DFT results

With r2SCAN+rVV10 with HSE06 band edges, we obtain for InGaAs2(100) [zincblende (110)] covered by SrGa4(112) (remark: this method failed a lab check: a barrier's change between two metals on one substrate) a Schottky barrier height for electrons of 0.20 eV and a Schottky barrier height for holes of 0.36 eV.

With r2SCAN+rVV10 with HSE06 band edges, we obtain for CaWO4(001) covered by Nb3Si(100) (remark: this method failed a lab check: a barrier's change between two metals on one substrate) a Schottky barrier height for electrons of 1.13 eV and a Schottky barrier height for holes of 4.45 eV.

With r2SCAN with HSE06 band edges, we obtain for a Zr5Si3/Si(100) Schottky junction, with Ir segregation (remark: this method failed its lab check) a Schottky barrier height for electrons of 0.39 eV and a Schottky barrier height for holes of 0.72 eV.

Calculations on a NiSi2/c-BN(001) Schottky junction with r2SCAN with HSE06 band edges (remark: this method failed its lab check) yield a Schottky barrier height for electrons of 3.12 eV and a Schottky barrier height for holes of 2.66 eV.